We ran DFT-LDA on VNIBr3 (P-1, no. 2) and found that its volume is 26.6 Å³ per atom.
When Mg6S5Se (C2/m, no. 12) is calculated with BEEF-vdW (remark: doubtful), the hole mass (harmonic mean over directions) is 0.510 m_e.